Calculated properties

- Pd5Pt6Zn [Immm]: r2SCAN ε_2 at 3 eV excluding the intraband (Drude) term 11, ε_2 at 5 eV excluding the intraband (Drude) term 4.4
- LiFePuO₆ (lithium iron plutonium oxide) [P4₂nm, No. 102]: r²SCAN+U Fe-site μ_spin magnitude (incl. SOC) 3.20 μ_B, Pu-site μ_spin magnitude (incl. SOC) 1.22 μ_B, total spin magnetic moment with spin-orbit coupling 4.97 μB per formula unit
- Al2(HPO3)3 [P63/m]: r²SCAN shifted to the HSE06 gap lowest photon energy with direct absorption coefficient α_dir ≥ 1 μm⁻¹ 8.56 eV, calculated E_onset − E_g 0.23 eV, lowest photon energy with direct absorption coefficient α_dir ≥ 10 μm⁻¹ 8.74 eV, linear absorption coefficient (direct transitions, 589 nm) 0.00 per μm, ideal solar cell efficiency η (thickness L = 0.5 μm, direct absorption) 0.0 %
- In₂SbP [I4̄2d, No. 122]: r²SCAN+SOC valence-band split-off energy 0.42 eV, hole-band spin splitting 1 meV, coefficient α of the SOC-induced valence-band spin splitting 0.14 eV Å, conduction-electron spin splitting 0.00 meV
- SrAgAl₂ intermetallic [Cmcm, No. 63]: r2SCAN shear modulus G 29.5 GPa, modulus of elasticity in tension 73.3 GPa, Poisson ratio (ν) 0.24, theoretical density 4.38 g/cm³, bulk modulus 45.2 GPa, elastic anisotropy index Aᵁ 0.72
- Ca2NiRhO6 [C2/m]: r²SCAN+U pressure coefficient of the band gap dE_g/dP -4.0 meV/GPa, calculated ∂E_g/∂(ln V) 0.59 eV, volume dependence of the magnetic moment, ∂ln m/∂ln V 0.48, bulk modulus 148 GPa
- CsNa2AlSb2 [Ibam], 121Sb Mössbauer spectrum: r²SCAN+rVV10 Sb isomer shift δ (vs. InSb) 0.84 mm/s, Sb quadrupole coupling constant -6.43 mm/s, V_zz(Sb) 14.7 ×10²¹ V/m², antimony electric field gradient (EFG) asymmetry parameter 0.41
- Ba2La2NiTe2O12 [R-3]: r²SCAN+U 2p-projected electron count per O site in the occupied bands 5.0, normalized first moment of the occupied O 2p projected density of states about the VBM -1.86 eV
- ZrI4 [C2/c]: r²SCAN+rVV10 V/N 40.7 A^3/atom
- Ag₃RhCl₂F₆ [C2/m, No. 12]: r2SCAN site-averaged Rh spin moment (incl. induced contributions) 1.57 μ_B
- AlTi2O5 [Cmcm]: r²SCAN+U shortest Al–O bond length 1.83 Å, shortest Ti–O bond length 1.89 Å
- formic acid (CH₂O₂) [Pna2₁, No. 33]: HSE06 calculated E_g (direct) 7.10 eV, calculated band gap including spin-orbit coupling 6.93 eV
- Sc4Hf3TaN8 [R-3m]: r2SCAN bulk modulus K 252 GPa
- Cu₃Mn₃O₈ (copper manganese oxide) [R3̄m, No. 166]: r²SCAN+U local magnetic moment on Mn 3.14 μ_B
- Ca3Y3Si4 [Amm2]: r2SCAN elastic stiffness constant C11 97.6 GPa, elastic stiffness constant C12 41.8 GPa, elastic stiffness constant C13 33.1 GPa, elastic stiffness constant C22 138 GPa, elastic stiffness constant C23 22.8 GPa, elastic stiffness constant C33 133 GPa
- Na₃FeS₃ (sodium iron sulfide) [P2₁/c, No. 14]: r2SCAN pressure coefficient of the band gap dE_g/dP -33.3 meV/GPa, calculated ∂E_g/∂(ln V) 0.97 eV, calculated direct band gap deformation potential ∂E_g,dir/∂ln V 0.78 eV, volume dependence of the magnetic moment, ∂ln m/∂ln V 0.06, bulk modulus 29.1 GPa